1. reaction Rh(MeCp)(chd)* → Rh(MeCp)* + chd* on Rh(111) precovered with 10.2 H per nm², 1.57 nm² cell, chd: 1,3-cyclohexadiene: r2SCAN+rVV10//rev-vdW-DF2 (remark: the same calculation in rev-vdW-DF2 missed its lab check on clean surfaces' barriers; the saddle is mainly another motion than the bond's breaking; the slab's lower magnetic state isn't used) activation energy from the adsorbed reactant 1.54 eV
2. reaction Hf(N(CH3)2)3(NH3)(Cp)* → Hf(N(CH3)2)3(NH2)(Cp)* + H* on Hf/N-terminated HfN(100): rev-vdW-DF2 (remark: this method puts whole depositions too far uphill) surface reaction energy ΔE, each adsorbate in its own cell -1.59 eV
3. PhMe adsorbed on Mo(110): detailed balance with unit sticking on rev-vdW-DF2 (remark: this method missed its lab check on binding energies) desorption rate constant at 400 °C, log10(k/s⁻¹) -1.2
4. gas-phase proton-transfer ligand exchange between Si(CH3)3(N(CH3)2) and PH3 forming CH3N(CH3)Si(CH3)2PH2 + CH4: r2SCAN-D4//ωB97X-D3(BJ) ΔHr(T = 298 K) -30.2 kJ mol⁻¹
5. SiH3 adsorbed on the Si-terminated CoSi2(111) surface pre-covered by 5.4 Co nm⁻², 1.12 nm² cell: r2SCAN+rVV10//rev-vdW-DF2 (remark: the same calculation in rev-vdW-DF2 missed its lab check on clean surfaces; may include the slab's own magnetism) formation energy relative to SiH4(g) and H2(g) -2.56 eV, adsorption energy difference from the bare surface (positive if weaker) -1.54 eV
6. the aqueous oxidation of the Si-Si bond of SiH2F-SiH3 (a cluster model of silicon) by ClO⁻, 3 further explicit waters, etchant at 1 mol/L, multistep oxidation: ωB97M-V/SMD//B3LYP-D4 (remark: this method missed its lab check; rough, as its top isn't a saddle; only the oxidant's O transfer was searched, and its Cl transfer may be much faster) electronic part (gas phase) of the Gibbs activation barrier at 25 °C -60.1 kJ mol⁻¹, continuum solvation contribution to ΔG‡ at 25 °C 38.9 kJ mol⁻¹, zero-point component ΔE_ZPE of the Gibbs activation energy at 25 °C 9.3 kJ mol⁻¹, finite-temperature enthalpy correction to the Gibbs free energy barrier (without ZPVE) at 25 °C -2.5 kJ mol⁻¹, entropic contribution (−TΔS‡) to the Gibbs free energy of activation at 25 °C 55.1 kJ mol⁻¹
7. interstitial O in a non-crystalline In-Ga-Zn mixed oxide (In:Ga:Zn = 2:3:1 by moles of metal), at a site where it rests at charge 0 as a peroxide ion, with O bonded to Ga at 2.09 Å, In at 2.26 Å, In at 2.42 Å, and O bonded to In at 2.18 Å, In at 2.28 Å, Fermi level at the conduction band minimum, against ½O2: HSE06 (relaxed in HSE06) (remark: a learned potential made the glass; not checked against measurements, and a related check on crystals missed; one site in one model) energy required to form the defect in charge state 0 0.92 eV
8. HfO2 (polar orthorhombic Pca2₁) doped with Tb on 6.25% of the cation sublattice and charge-balanced by vacancies on 1.56% of O sites, stress-free, one quasi-random Hf30Tb2O63 cell: r2SCAN+rVV10 (remark: not checked against measurements) ε∞ (mean) 4.68